Calculated properties

ordered K0.5Li0.5Te (space group P6_3/mmc), at 6 GPa by DFT (PBEsol) => calculated bandgap 0.00 eV
ordered Ge0.25Si0.75 (space group C2/m) by HSE06@PBE => calculated bandgap 1.08 eV